With r2SCAN+rVV10, we obtain for Cu3Nb2N3S in P1 a states at Fermi level of 0.31 per eV per atom.
With r2SCAN, we obtain for Li10Rh2H7 in P-3m1 a states at Fermi level of 0.156 per eV per atom.
With r2SCAN, we obtain for Cu3RuO5 in P2/m a states at Fermi level of 0.15 per eV per atom.
Calculations on rhombohedral antimony in R-3m with r2SCAN+D4 yield a states at Fermi level of 0.069 per eV per atom.
With r2SCAN, we obtain for PtIr2O6 in P42/mnm a states at Fermi level of 0.30 per eV per atom.
With r2SCAN, we obtain for In3C2 in P-1 a states at Fermi level of 0.267 per eV per atom.
Calculations on FeIn4Si5 in P3m1 with r2SCAN yield a states at Fermi level of 0.25 per eV per atom.